DFT results

formula	case	method	d_min(W–Re) [angstrom]	distortion energy of the sheet [eV]
W single atom on free-standing 1H-phase MoS₂ monolayer with one Re dopant occupying one Mo site	at the saddle point for penetration through the sheet	r²SCAN+rVV10	2.61	7.66